Computed values

r²SCAN+rVV10 run on C17H12FNO (space group P-1, no. 2) finished: C45 = 1.6 GPa, C46 = -1.0 GPa, C56 = -0.2 GPa
r²SCAN run on Y4Cu3Au (space group Pmm2) finished: C11 = 87.9 GPa, C12 = 57.0 GPa, C13 = 68.6 GPa, C22 = 114 GPa, C23 = 62.9 GPa, C33 = 101 GPa